* orthorhombic PbCuScSe3 (space group Cmcm, #63): DFT (r2SCAN) 6s orbital population per Pb atom (occupied states) 2.0, centre of gravity of the occupied Pb 6s states with respect to the top of the valence band -7.98 eV, 6p orbital population per Pb atom (occupied states) 1.5, 3d orbital population per Cu atom (occupied states) 9.7, centre of gravity of the occupied Cu 3d states with respect to the top of the valence band -2.22 eV, 3d orbital population per Sc atom (occupied states) 1.7
* trigonal TaNbCSe2 (space group P3m1, #156): r²SCAN+rVV10 real dielectric function ε1(633 nm) 8.0, imaginary part of the dielectric function at 633 nm 8.4